Al7BN8 in Cm, interstitial Cr, an ordered alloy; r2SCAN; nearest-neighbour Cr–N distance, charge state +3: 1.94 Å; nearest-neighbour Cr–B distance, charge state +1: 1.94 Å; nearest-neighbour Cr–B distance, charge state 0: 1.78 Å; nearest-neighbour Cr–B distance, charge state -1: 1.72 Å; nearest-neighbour Cr–B distance, charge state -2: 1.78 Å; nearest-neighbour Cr–B distance, charge state -3: 1.82 Å